Computed values

With HSE06 hybrid DFT, we obtain for the (100) STe3Zn4 surface (space group I-42m, #121) (14.7 Å film) a surface energy σ of 0.67 J m⁻².
Calculations on the (110) AlGeNi surface (space group F-43m, #216) (3.9 Å film) with HSE06 hybrid DFT (remark: doubtful) yield a workfunction of 4.74 eV.
Calculations on a sheet of I3Y (space group R-3, #148) (1 layer) with SCAN+rVV10 yield an enthalpy of formation of -1.82 eV per atom.
With r2SCAN+rVV10, we obtain for Hf2PtSSe4Te (space group Cm, #8) a mean atomic volume of 24.3 A^3/atom.
Calculations on the (101) La4PdRh surface (space group P4/mcc, #124) (7.1 Å film) with HSEsol yield a calculated band gap of 0.00 eV.
Calculations on the (010) NiV5 surface (space group Cmmm, #65) (12.0 Å film) with HSE06 hybrid DFT yield a calculated band gap of 0.00 eV.
Calculations on Al4RhRu (space group Cmmm, #65) with r2SCAN meta-GGA yield a ρ of 6.243 g cm⁻³, an average distance from each atom to its closest neighbor of 2.594 Å, an average nearest-neighbor distance around Ru (CN = 14) of 2.788 Å and an average nearest-neighbor distance around Rh (CN = 14) of 2.792 Å.
Calculations on Hf2Zr2Se4Te3S (space group Cm) with r2SCAN+D3(BJ) yield an average nearest-neighbor distance around Te (CN = 3) of 2.897 Å and an average nearest-neighbor distance around S (CN = 3) of 2.551 Å.